DFT results

the reaction Ru(C2H5)Cp(CO)2* → RuCp(CO)2* + C2H5* on Ru(0001) precovered with 3.1 C2H5 per nm², 1.59 nm² cell by rev-vdW-DF2 (remark: the barrier may be too high, as the path starts above the reactants' lowest state) -> transition-state Ru–C bond length for the bond being broken 2.48 Å, magnitude of the imaginary frequency at the transition state in the rigid-slab approximation 303 cm-1, net QTAIM charge on the adsorbate in the transition state -1.01 e, zero-point energy correction to the forward activation energy -0.12 eV